Calculated properties

r²SCAN on HSE06 geometries run on BN [F-43m], Ti on B's site, charge -1, spin 1, about Td symmetry, nucleus: B with 4 N at 1.56 to 1.57 Å, 3.61 Å from the atom with the most spin, mean of 6 alike finished: ¹¹B quadrupolar coupling constant CQ = -0.18 MHz, N↑ − N↓ in the atom's Voronoi cell = 0.002 electrons
HSE06 run on 4H-SiC [P63mc], B on Si's site next to Cl on C's site, 4H polytype, charge -1, spin 1/2, on the hexagonal site of C and the quasi-cubic site of Si, about C1 symmetry, nucleus: B with 3 C at 1.65 Å, part of the defect, 3.91 Å from the atom with the most spin finished: ¹¹B quadrupolar coupling constant CQ = 3.96 MHz, quadrupolar asymmetry parameter ηQ = 0.03, N↑ − N↓ in the atom's Voronoi cell = 0.003 electrons, p contribution to the site's PAW-sphere spin magnetisation = 0.001 electrons